We ran r2SCAN meta-GGA on tetragonal ThMn2Ge2 (space group I4/mmm) and found that its elastic stiffness C11 is 182 GPa, its elastic stiffness C12 is 70.8 GPa, its elastic stiffness C13 is 57.7 GPa, its elastic stiffness C33 is 149 GPa, its elastic stiffness C44 is 67.6 GPa and its elastic stiffness C66 is 78.9 GPa.

We ran r2SCAN+rVV10 on tetragonal SrThP2S8 (space group P42/mbc) and found that its elastic stiffness C11 is 49.4 GPa, its elastic stiffness C12 is 21.3 GPa, its elastic stiffness C13 is 23.9 GPa, its elastic stiffness C33 is 82.1 GPa, its elastic stiffness C44 is 17.8 GPa and its elastic stiffness C66 is 14.5 GPa.

We ran r2SCAN meta-GGA on monoclinic RhZn2Ga (space group P21/m) and found that its elastic stiffness C44 is 54.8 GPa, its elastic stiffness C55 is 44.4 GPa, its elastic stiffness C66 is 42.0 GPa, its elastic stiffness C15 is 16.7 GPa, its elastic stiffness C25 is -7.0 GPa and its elastic stiffness C35 is -20.2 GPa.

When cubic Dy4RhIn (space group F-43m) is calculated with r2SCAN meta-GGA, the elastic stiffness C11 is 112 GPa, the elastic stiffness C12 is 44.3 GPa and the elastic stiffness C44 is 33.8 GPa.

When monoclinic Y4FeZn (space group C2/c) is calculated with r2SCAN meta-GGA, the elastic stiffness C46 is 0.8 GPa.

When orthorhombic Sr3Zn2In3 (space group Cmcm) is calculated with r2SCAN meta-GGA, the elastic stiffness C44 is 18.7 GPa, the elastic stiffness C55 is 31.2 GPa and the elastic stiffness C66 is 22.0 GPa.

When Nb2NiP (space group P21/m) is calculated with r2SCAN meta-GGA, the elastic stiffness C46 is -15.1 GPa.

We ran r2SCAN+rVV10 on monoclinic La6SnS5 (space group C2/m) and found that its elastic stiffness C44 is 62.7 GPa, its elastic stiffness C55 is 63.5 GPa, its elastic stiffness C66 is 44.0 GPa, its elastic stiffness C15 is -27.5 GPa, its elastic stiffness C25 is 26.3 GPa and its elastic stiffness C35 is 0.0 GPa.

We ran r2SCAN+rVV10 on orthorhombic Ni2Se (space group Cmcm) and found that its elastic stiffness C44 is 20.1 GPa, its elastic stiffness C55 is 65.6 GPa and its elastic stiffness C66 is 22.1 GPa.

When POCl2F (space group P21/c) is calculated with r2SCAN+rVV10, the elastic stiffness C11 is 19.2 GPa, the elastic stiffness C12 is 7.6 GPa, the elastic stiffness C13 is 2.9 GPa, the elastic stiffness C22 is 16.8 GPa, the elastic stiffness C23 is 9.7 GPa and the elastic stiffness C33 is 18.5 GPa.

We ran r2SCAN+rVV10 on triclinic C4H10CaN8O6 (space group P-1) and found that its elastic stiffness C11 is 30.5 GPa, its elastic stiffness C12 is 30.5 GPa, its elastic stiffness C13 is 23.0 GPa, its elastic stiffness C22 is 63.1 GPa, its elastic stiffness C23 is 26.0 GPa and its elastic stiffness C33 is 108 GPa.

We ran r2SCAN meta-GGA on orthorhombic Sc6CuAu5 (space group Cmmm) and found that its elastic stiffness C11 is 175 GPa, its elastic stiffness C12 is 76.8 GPa, its elastic stiffness C13 is 94.9 GPa, its elastic stiffness C22 is 154 GPa, its elastic stiffness C23 is 86.6 GPa and its elastic stiffness C33 is 151 GPa.

We ran r2SCAN meta-GGA on trigonal HfTiInN (space group P-3m1) and found that its elastic stiffness C11 is 289 GPa, its elastic stiffness C12 is 84.4 GPa, its elastic stiffness C13 is 85.5 GPa, its elastic stiffness C33 is 273 GPa, its elastic stiffness C44 is 100 GPa and its elastic stiffness C14 is -5.2 GPa.

When monoclinic Ni7Si3 (space group C2/m) is calculated with r2SCAN meta-GGA, the elastic stiffness C46 is 8.3 GPa.

When monoclinic SrCa3Ir (space group C2/m) is calculated with r2SCAN meta-GGA, the elastic stiffness C44 is 15.2 GPa, the elastic stiffness C55 is 15.4 GPa, the elastic stiffness C66 is 16.3 GPa, the elastic stiffness C15 is 4.9 GPa, the elastic stiffness C25 is -1.4 GPa and the elastic stiffness C35 is 5.4 GPa.

When orthorhombic V4C2P (space group Cmcm) is calculated with r2SCAN meta-GGA, the elastic stiffness C44 is 71.3 GPa, the elastic stiffness C55 is 167 GPa and the elastic stiffness C66 is 185 GPa.